First-principles data

| compound | case | functional | remark | Si(attacked)–C(leaving) distance [Å] | Si–O distance (attacked atom to the molecule's O) [Å] | distance between the attacking molecule's oxygen and the transferring hydrogen [Å] | distance d(C–H) between the leaving and transferred atoms [Å] |
|---|---|---|---|---|---|---|---|
| porous methylated silica glass (SiCOH) containing two CH3 groups per three Si (modeled by Si27C18O45H54) | reaction Si-CH3 + CH3OH → Si-OCH3 + CH4 of one molecule with one Si-CH3 bond, at one 1.85 Å bond picked for a low product, with the attacked Si bonded to 3 O and 1 C, and the leaving C to 3 H and 1 Si at angles of 111°, 111° and 112° to the bond, with the molecule beside it, before it reacts | r2SCAN+rVV10 | the glass is a bond-switching model | 1.84 | 3.79 | 0.97 | 3.25 |